DFT results

* interstitial N at the asymmetric 52.2° grain boundary (3 -4 0)/(2 -11 10) (Σ75) in fcc Cu, site ranked 1 of 90 from the most stable by a learned potential, 1.04 solute atoms per nm²: DFT-PBEsol (remark: not checked against measurements) segregation energy E_seg, referenced to the lowest-energy site in bulk Cu (negative means segregation is favorable) -0.83 eV